Computed values

An ordered monolayer of the sulfonic acid C12H26O3S (R-SO3H → RSO3* + ½ H2, R = dodecyl) on bare NiAl(110) surface (surface density 4.33 molecules per nm², 1 in each cell) was studied in r²SCAN+rVV10 on rev-vdW-DF2 geometries (remark: this kind of calculation missed its lab check; such changes were mostly too negative), where its change in work function on coating equals -1.50 eV.
Within optB88-vdW on rev-vdW-DF2 geometries, an ordered monolayer of the carboxylic acid C7H6O2 (R-COOH → RCOO* + ½ H2, R = phenyl) on bare Ag(111) (3.47 molecules per nm², 1 per cell) (remark: this kind of calculation missed its lab check; such changes were mostly too negative; noisy by about 0.05 eV) is found to have a change in work function on coating of -0.58 eV.
Within r²SCAN+rVV10 on rev-vdW-DF2 geometries, an ordered monolayer of the alkyne C12H5F17 (R-C≡CH → RCC* + ½ H2, R = 1H,1H,2H,2H-perfluorodecyl) on bare Cu(100) (2.25 molecules per nm², 1 per cell) (remark: this kind of calculation missed its lab check; such changes were mostly too negative) is found to have a change in work function on coating of -0.30 eV.
An ordered monolayer of the amine C4H11N (R-NH2 → RNH2*, R = butyl) on bare TiC(100) surface (surface density 3.57 molecules per nm², 1 in each cell) was studied in r²SCAN+rVV10 on rev-vdW-DF2 geometries (remark: this kind of calculation missed its lab check; such changes were mostly too negative), where its change in work function on coating equals -2.01 eV.
An ordered monolayer of the phosphonic acid C6H6F9O3P (R-PO(OH)2 → RPO3H* + H*, R = 1H,1H,2H,2H-perfluorohexyl, H* on a surface anion) on bare GaN(10-10) surface (surface density 2.43 molecules per nm², 2 in each cell) was studied in BEEF-vdW on rev-vdW-DF2 geometries (remark: this kind of calculation missed its lab check; such changes were mostly too negative; protons moved, so the layer isn't quite the equation's product), where its change in work function on coating (the step in the vacuum level, with no band bending) equals 1.30 eV.
An ordered monolayer of the amine C8H19N (R-NH2 → RNH2*, R = octyl) on clean Au(111) single-crystal surface (surface density 5.49 molecules per nm², 2 in each cell) was studied in r²SCAN+rVV10 on rev-vdW-DF2 geometries (remark: this kind of calculation missed its lab check; such changes were mostly too negative; without the herringbone reconstruction; not every molecule is bonded to the surface), where its change in work function on coating equals -2.11 eV.
An ordered monolayer of the thiol C2H6S (R-SH → RS* + ½ H2, R = ethyl) on clean Ir(111) single-crystal surface (surface density 4.49 molecules per nm², 2 in each cell) was studied in optB88-vdW on rev-vdW-DF2 geometries (remark: this kind of calculation missed its lab check; such changes were mostly too negative; noisy by about 0.05 eV), where its change in work function on coating equals -2.06 eV.
An ordered monolayer of the thiol C18H38S (R-SH → RS* + ½ H2, R = octadecyl) on clean Ti(0001) single-crystal surface (surface density 3.85 molecules per nm², 2 in each cell) was studied in r²SCAN+rVV10 on rev-vdW-DF2 geometries (remark: this kind of calculation missed its lab check; r2SCAN+rVV10's magnetism here may be an artefact; such changes were mostly too negative; without spin, though the layer may be magnetic), where its change in work function on coating equals -1.95 eV.